UPdSn (#194), Mössbauer signal from 119Sn nuclei
functional: DFT (r2SCAN)
Sn isomer shift relative to CaSnO<sub>3</sub> or SnO<sub>2</sub>: 1.80 mm/s
quadrupole splitting ΔE<sub>Q</sub> of Sn: -0.40 mm/s
tin electric field gradient (V<sub>zz</sub>): 4.79 ×10²¹ V/m²
EFG asymmetry parameter η at the Sn site: 0.15

Y2SnI2 (R-3m), 119Sn Mössbauer spectrum
functional: r²SCAN+rVV10
Sn isomer shift relative to CaSnO<sub>3</sub> or SnO<sub>2</sub>: 1.85 mm/s
quadrupole splitting ΔE<sub>Q</sub> of Sn: 0.03 mm/s
tin electric field gradient (V<sub>zz</sub>): -0.33 ×10²¹ V/m²
EFG asymmetry parameter η at the Sn site: 0.00

Mg14MnSn (Amm2), 119Sn Mössbauer spectrum
functional: DFT (r2SCAN)
Sn isomer shift relative to CaSnO<sub>3</sub> or SnO<sub>2</sub>: 2.19 mm/s
quadrupole splitting ΔE<sub>Q</sub> of Sn: -0.24 mm/s
tin electric field gradient (V<sub>zz</sub>): 2.76 ×10²¹ V/m²
EFG asymmetry parameter η at the Sn site: 0.45

ScRuSn (#139), Mössbauer signal from 119Sn nuclei
functional: DFT (r2SCAN)
Sn isomer shift relative to CaSnO<sub>3</sub> or SnO<sub>2</sub>: 1.75 mm/s
quadrupole splitting ΔE<sub>Q</sub> of Sn: 0.12 mm/s
tin electric field gradient (V<sub>zz</sub>): -1.49 ×10²¹ V/m²
EFG asymmetry parameter η at the Sn site: 0.00

Y2Al2SnSi (Amm2), 119Sn Mössbauer spectrum
functional: DFT (r2SCAN)
Sn isomer shift relative to CaSnO<sub>3</sub> or SnO<sub>2</sub>: 1.86 mm/s
quadrupole splitting ΔE<sub>Q</sub> of Sn: 0.92 mm/s
tin electric field gradient (V<sub>zz</sub>): 9.68 ×10²¹ V/m²
EFG asymmetry parameter η at the Sn site: 0.98

Pd<sub>4</sub>Ag<sub>3</sub>Sn (#139), Mössbauer signal from 119Sn nuclei
functional: DFT (r2SCAN)
Sn isomer shift relative to CaSnO<sub>3</sub> or SnO<sub>2</sub>: 1.58 mm/s
quadrupole splitting ΔE<sub>Q</sub> of Sn: -0.24 mm/s
tin electric field gradient (V<sub>zz</sub>): 2.91 ×10²¹ V/m²
EFG asymmetry parameter η at the Sn site: 0.00

YInSn (P3m1), 119Sn Mössbauer spectrum
functional: DFT (r2SCAN)
Sn isomer shift relative to CaSnO<sub>3</sub> or SnO<sub>2</sub>: 1.92 mm/s
quadrupole splitting ΔE<sub>Q</sub> of Sn: -0.15 mm/s
tin electric field gradient (V<sub>zz</sub>): 1.79 ×10²¹ V/m²
EFG asymmetry parameter η at the Sn site: 0.00

PdSnTe (#61), Mössbauer signal from 119Sn nuclei
functional: DFT (r2SCAN)
Sn isomer shift relative to CaSnO<sub>3</sub> or SnO<sub>2</sub>: 2.24 mm/s
quadrupole splitting ΔE<sub>Q</sub> of Sn: 1.27 mm/s
tin electric field gradient (V<sub>zz</sub>): 13.3 ×10²¹ V/m²
EFG asymmetry parameter η at the Sn site: 0.99

manganese orthostannate (#55), Mössbauer signal from 119Sn nuclei
functional: DFT (r2SCAN)
Sn isomer shift relative to CaSnO<sub>3</sub> or SnO<sub>2</sub>: 0.24 mm/s
quadrupole splitting ΔE<sub>Q</sub> of Sn: -0.65 mm/s
tin electric field gradient (V<sub>zz</sub>): 7.36 ×10²¹ V/m²
EFG asymmetry parameter η at the Sn site: 0.66

CuIn<sub>4</sub>SnS<sub>8</sub> (#160), Mössbauer signal from 119Sn nuclei
functional: DFT (r2SCAN)
Sn isomer shift relative to CaSnO<sub>3</sub> or SnO<sub>2</sub>: 2.58 mm/s
quadrupole splitting ΔE<sub>Q</sub> of Sn: 0.05 mm/s
tin electric field gradient (V<sub>zz</sub>): -0.59 ×10²¹ V/m²
EFG asymmetry parameter η at the Sn site: 0.00

ScSnTe<sub>3</sub> (#11), Mössbauer signal from 119Sn nuclei
functional: r²SCAN+rVV10
Sn isomer shift relative to CaSnO<sub>3</sub> or SnO<sub>2</sub>: 2.89 mm/s
quadrupole splitting ΔE<sub>Q</sub> of Sn: 0.34 mm/s
tin electric field gradient (V<sub>zz</sub>): -4.05 ×10²¹ V/m²
EFG asymmetry parameter η at the Sn site: 0.33

Cu2NiSn (Pmmn), 119Sn Mössbauer spectrum
functional: DFT (r2SCAN)
Sn isomer shift relative to CaSnO<sub>3</sub> or SnO<sub>2</sub>: 1.45 mm/s
quadrupole splitting ΔE<sub>Q</sub> of Sn: -0.34 mm/s
tin electric field gradient (V<sub>zz</sub>): 4.05 ×10²¹ V/m²
EFG asymmetry parameter η at the Sn site: 0.02

CsMn<sub>2</sub>SnBr<sub>8</sub> (#147), Mössbauer signal from 119Sn nuclei
functional: r²SCAN+rVV10
Sn isomer shift relative to CaSnO<sub>3</sub> or SnO<sub>2</sub>: 2.96 mm/s
quadrupole splitting ΔE<sub>Q</sub> of Sn: 0.05 mm/s
tin electric field gradient (V<sub>zz</sub>): -0.59 ×10²¹ V/m²
EFG asymmetry parameter η at the Sn site: 0.00

Pt<sub>2</sub>HfSn (#63), Mössbauer signal from 119Sn nuclei
functional: DFT (r2SCAN)
Sn isomer shift relative to CaSnO<sub>3</sub> or SnO<sub>2</sub>: 1.77 mm/s
quadrupole splitting ΔE<sub>Q</sub> of Sn: -1.08 mm/s
tin electric field gradient (V<sub>zz</sub>): 11.8 ×10²¹ V/m²
EFG asymmetry parameter η at the Sn site: 0.77

CuSnVS4 (Imma), 119Sn Mössbauer spectrum
functional: DFT (r2SCAN)
Sn isomer shift relative to CaSnO<sub>3</sub> or SnO<sub>2</sub>: 1.44 mm/s
quadrupole splitting ΔE<sub>Q</sub> of Sn: 0.11 mm/s
tin electric field gradient (V<sub>zz</sub>): -1.26 ×10²¹ V/m²
EFG asymmetry parameter η at the Sn site: 0.27

YAuSnTe<sub>3</sub> (#11), Mössbauer signal from 119Sn nuclei
functional: r²SCAN+rVV10
Sn isomer shift relative to CaSnO<sub>3</sub> or SnO<sub>2</sub>: 3.71 mm/s
quadrupole splitting ΔE<sub>Q</sub> of Sn: -0.26 mm/s
tin electric field gradient (V<sub>zz</sub>): 3.13 ×10²¹ V/m²
EFG asymmetry parameter η at the Sn site: 0.14

MgSnN2 (Pna21), 119Sn Mössbauer spectrum
functional: DFT (r2SCAN)
Sn isomer shift relative to CaSnO<sub>3</sub> or SnO<sub>2</sub>: 0.91 mm/s
quadrupole splitting ΔE<sub>Q</sub> of Sn: 0.17 mm/s
tin electric field gradient (V<sub>zz</sub>): -1.91 ×10²¹ V/m²
EFG asymmetry parameter η at the Sn site: 0.79

ThBeSn (#194), Mössbauer signal from 119Sn nuclei
functional: DFT (r2SCAN)
Sn isomer shift relative to CaSnO<sub>3</sub> or SnO<sub>2</sub>: 1.60 mm/s
quadrupole splitting ΔE<sub>Q</sub> of Sn: 0.14 mm/s
tin electric field gradient (V<sub>zz</sub>): -1.73 ×10²¹ V/m²
EFG asymmetry parameter η at the Sn site: 0.00

Ni<sub>5</sub>SnSb (#123), Mössbauer signal from 119Sn nuclei
functional: DFT (r2SCAN)
Sn isomer shift relative to CaSnO<sub>3</sub> or SnO<sub>2</sub>: 1.29 mm/s
quadrupole splitting ΔE<sub>Q</sub> of Sn: 0.31 mm/s
tin electric field gradient (V<sub>zz</sub>): -3.70 ×10²¹ V/m²
EFG asymmetry parameter η at the Sn site: 0.00

BaZn<sub>2</sub>GaSn (#107), Mössbauer signal from 119Sn nuclei
functional: DFT (r2SCAN)
Sn isomer shift relative to CaSnO<sub>3</sub> or SnO<sub>2</sub>: 1.96 mm/s
quadrupole splitting ΔE<sub>Q</sub> of Sn: -0.39 mm/s
tin electric field gradient (V<sub>zz</sub>): 4.76 ×10²¹ V/m²
EFG asymmetry parameter η at the Sn site: 0.00

SrPd<sub>4</sub>Sn<sub>2</sub> (#136), Mössbauer signal from 119Sn nuclei
functional: DFT (r2SCAN)
Sn isomer shift relative to CaSnO<sub>3</sub> or SnO<sub>2</sub>: 1.84 mm/s
quadrupole splitting ΔE<sub>Q</sub> of Sn: -0.67 mm/s
tin electric field gradient (V<sub>zz</sub>): 8.05 ×10²¹ V/m²
EFG asymmetry parameter η at the Sn site: 0.06

SnV2O7 (Pa-3), 119Sn Mössbauer spectrum
functional: DFT (r2SCAN)
Sn isomer shift relative to CaSnO<sub>3</sub> or SnO<sub>2</sub>: -0.18 mm/s
quadrupole splitting ΔE<sub>Q</sub> of Sn: 0.03 mm/s
tin electric field gradient (V<sub>zz</sub>): -0.39 ×10²¹ V/m²
EFG asymmetry parameter η at the Sn site: 0.00

La<sub>3</sub>Ni<sub>8</sub>Sn (#160), Mössbauer signal from 119Sn nuclei
functional: DFT (r2SCAN)
Sn isomer shift relative to CaSnO<sub>3</sub> or SnO<sub>2</sub>: 1.96 mm/s
quadrupole splitting ΔE<sub>Q</sub> of Sn: -0.05 mm/s
tin electric field gradient (V<sub>zz</sub>): 0.66 ×10²¹ V/m²
EFG asymmetry parameter η at the Sn site: 0.00

Ag2Au3Sn2 (C2/m), 119Sn Mössbauer spectrum
functional: DFT (r2SCAN)
Sn isomer shift relative to CaSnO<sub>3</sub> or SnO<sub>2</sub>: 2.36 mm/s
quadrupole splitting ΔE<sub>Q</sub> of Sn: 1.28 mm/s
tin electric field gradient (V<sub>zz</sub>): -15.4 ×10²¹ V/m²
EFG asymmetry parameter η at the Sn site: 0.06